First-principles data

With GGA-PBEsol, we obtain for Zr$_{2}$CoSi$_{2}$ (C2/m, #12) (uniaxial [010] strain of +1.6%, laterally clamped) a mean density of states in a window of roughly ±0.2 eV centred on E$_{F}$ of 0.708 states/eV per atom, a strain energy per atom of 3.194 meV atom⁻¹ and a uniaxial normal stress (compression negative) of 4.103 GPa.
Calculations on YLuO3 (Pnma) (+4.5% biaxial strain in the (001) plane, other dimensions held) with r²SCAN yield an average high-frequency dielectric constant of 4.085 and a static refractive index n(0) averaged over directions of 2.021.
With PET-MAD-S 1.6 (machine-learned potential), we obtain for Ga$_{2}$Al$_{2}$P$_{3}$Sb (R3m, #160) a formation energy of -0.45 eV atom⁻¹.
Calculations on CuAl2-type Ta$_{2}$Ni (I4/mcm, #140) ((001)-plane biaxial strain: +3%) with AM05 yield a lowest zone-centre optic mode frequency (negative when imaginary) of 68.82 1/cm.
Calculations on La$_{2}$PdZnAs$_{2}$O$_{2}$ (P-4m2, #115) ((110)-plane biaxial strain: +2.4%) with r²SCAN yield a calculated energy gap of 0.00 eV.
With vdW-DF3-opt2, we obtain for ZnPbAs$_{2}$ (I-42d, #122) (at a pressure of 2 GPa) a mean density of states in a window of roughly ±0.2 eV centred on E$_{F}$ of 0.076 states/eV per atom.
With GGA-PBEsol, we obtain for LiHF (C2/m, #12) a D$_{calc}$ of 1.748 g/cc, a mean distance to the closest neighbouring atom of 1.547 angstrom, a unit-cell parameter a of 3.881 angstrom, a unit-cell parameter b of 3.899 angstrom and a Li-site bond length averaged over the 5 nearest neighbours of 1.960 angstrom.
With MS0, we obtain for Br₄Fr₂ISb (I4mm, tetragonal) a cell volume per atom of 45.9 Å^3/atom.
With r²SCAN, we obtain for MgCeSn (I4/mmm, #139) a compression modulus of 53 GPa.
Calculations on Pb3Zn2Te5 (C2/m) with GGA-PBEsol yield an average first-shell bond length around the Te site of 2.903 angstrom.
Calculations on Cd$_{6}$PtAg (Amm2, #38) with r²SCAN yield a mean density of states in a window of roughly ±0.2 eV centred on E$_{F}$ of 0.303 states/eV per atom.
Calculations on Ge4SeTe3 (Cmmm) with r²SCAN yield a D$_{calc}$ of 6.128 g/cc, a mean distance to the closest neighbouring atom of 2.912 angstrom, a unit-cell parameter a of 8.320 angstrom, a unit-cell parameter b of 11.77 angstrom, a lattice parameter c of 4.164 angstrom and a Ge-site bond length averaged over the 6 nearest neighbours of 2.943 angstrom.
Calculations on Ni$_{5}$SbTe$_{2}$ (I4/mmm, #139) (at a pressure of 2 GPa) with r²SCAN+rVV10 (remark: without LO-TO splitting) yield a highest-frequency Γ mode without LO–TO splitting of 272 1/cm.
Calculations on Lu2PdAg (P4/mmm) (+1% uniaxial strain along [110]) with MACE-MPA-0 (machine-learned potential) (remark: without LO-TO splitting) yield a highest-frequency Γ mode without LO–TO splitting of 92 1/cm.
Calculations on kesterite CdAg$_{2}$SnS$_{4}$ with HSE yield a calculated energy gap of 1.53 eV.
With GGA-PBEsol, we obtain for VSb$_{2}$ (I4/mcm, #140) a lowest zone-centre optic mode frequency (negative when imaginary) of 107.8 1/cm.